Simulation summary

GW (G0W0@PBE) gives HfS₂Se₂Sn (P3m1) ((0001)-plane biaxial strain: -1.5%) a computed lowest direct bandgap of 1.781 eV.